Simulation summary

Task: estimate the r2SCAN result for Cd6 S2 Se1 Te3 (space group C2/m).
Answer: Cd-site bond length averaged over the 6 nearest neighbours 2.915 Å

Q: What does PBEsol give for Cd3 Pb1 Se2 Sn4 Te6 (space group Pm)?
A: The Cd-site bond length averaged over the 6 nearest neighbours is 3.003 Å.